Calculations on tetragonal lithium gallate (0 0 1) (space group I4₁/amd, #141) (4.3 Å film) with HSE06 hybrid DFT yield a valence band maximum below the vacuum level of 6.87 eV. Calculations on a substitutional Sb impurity at the Se site (site 1 of 3) in trigonal W₃MoS₅Se₃ (space group P3m1, #156) (1 in 9) with AM05 (remark: doubtful: the moment doesn't fit the electron count, so bands are partly filled on this k-mesh) yield a total spin moment per cell of 0.744 μB and a highest spin magnetic moment among all atomic sites of 0.172 μB.